First-principles data

r2SCAN gives the tantalum-strontium pair (Ta_Hf–Sr_Hf) in orthorhombic HfO2 in Pca21, #29 (remark: some electrons of Sr_Hf–Ta_Hf(-5) may be the host's own; Sr_Hf–Ta_Hf(-5) may not be converged; some electrons of Sr_Hf–Ta_Hf(-6) may be the host's own; Sr_Hf–Ta_Hf(-6) may not be converged) a transition level above valence band (-5/-6) of 5.10 eV.
PBE0 predicts that the vacancy-fluorine pair (Vac_N–F_O) in orthorhombic Si2N2O in Cmc21, #36 (remark: F_O–v_N can rearrange into a lower defect) has a metastable transition level above valence band (+2/+1) of 2.55 eV.
r2SCAN+U gives the (0001) surface plane of trigonal Sr3MnSi2O8 in P-3m1, #164 (O-terminated, with half a layer of Sr and Si beneath) a moment within spheres of topmost atoms (Mn) of 4.17 μB.
r2SCAN+U gives a substitutionally disordered alloy of BiAl0.625Fe0.375O3 in R3c, #161 a volume of 11.7 Å³/atom.
PBE0 predicts that Ge on Al's site next to Li on Al's site in wurtzite AlN in P63mc has a transition level above valence band (+1/0) of 1.02 eV and a transition level above valence band (0/-1) of 1.72 eV.
r2SCAN gives the (111) surface plane of cubic Rb2B12H12 in Fm-3, #202 (terminated by 3 H, with Rb beneath) a surface energy of 0.08 J/m2.
HSE06 gives the (100) surface of Ca3La2Si4 in P21/c (ending in Si over La, from the bulk band edges) an electron affinity of 4.22 eV.
r2SCAN with HSE06 band edges predicts that orthorhombic ordered Ba0.75Sr0.25O in Cmmm, #65 has a p type limit above valence band of 0.26 eV and a n type limit below conduction band of -0.33 eV.